DFT results

[HSE12s] CaTlSCl, sheet, two layers, parallel, Tl over S (remark: doubtful): electron affinity = 6.2 eV
[HSE06+D3] SiS2, two-dimensional crystal, two layers, parallel, S over S: electron affinity = 4.8 eV
[PBEsol+D3] CdBr2, sheet, two layers, turned 180°, Br over Cd: electron affinity = 4.4 eV
[DFT-LDA] HfSSe, two-dimensional crystal, two layers, parallel, Se over S (remark: doubtful): electron affinity = 5.3 eV
[rVV10] SiP, two-dimensional crystal, two layers, turned 180°, P over Si: electron affinity = 4.6 eV
[HSE06+D3] Po3Bi2, two-dimensional crystal, two layers, parallel, Po over a deeper Po: electron affinity = 4.5 eV
[r2SCAN meta-GGA] ZrSeHI, two-dimensional crystal, two layers, parallel, Se over Zr (remark: doubtful): electron affinity = 2.6 eV
[r²SCAN+D3(BJ)] Sc2Se3, two-dimensional crystal, two layers, turned 180°, Se over a deeper Se: electron affinity = 4.9 eV
[DFT-LDA] GaInSSe2, two-dimensional crystal (remark: doubtful): electron affinity = 4.6 eV
[HSE06+D3] SrH2S2, sheet, two layers, parallel, H over Sr: electron affinity = 1.1 eV
[HSE06+D3] ZnPbSeTe, two-dimensional crystal, two layers, turned 180°, Se over Zn (remark: doubtful): electron affinity = 4.2 eV
[HSEsol] Ga2TeSe, two-dimensional crystal, two layers, turned 180°, Se over Ga (remark: doubtful): electron affinity = 3.6 eV